{"compound": "α-cristobalite SiO2 (101) with silanol number αOH = 4.9 nm⁻² (single silanols)", "system": "C atom (in C3H7Cl2HfO; bonded to 3 H and C; one of 2 alike) of the adsorbed product of the step O-HfCl3* + iPrOH → O-HfCl2(OiPr)* + HCl (earlier: HfCl4 binds at O-H and loses Cl as HCl), surface coverage 0.61 nm⁻²", "method": "r2SCAN ΔSCF on r2SCAN+rVV10 geometries", "remark": "not checked against measurements; the product may have lower forms", "core-level C 1s binding-energy shift (relative to C bonded to 3 H and C in gaseous iPrOH) [eV]": -0.56, "initial-state part of the C 1s shift (relative to C bonded to 3 H and C in gaseous iPrOH) [eV]": 0.35, "final-state (screening) part of the C 1s shift (relative to C bonded to 3 H and C in gaseous iPrOH) [eV]": -0.91}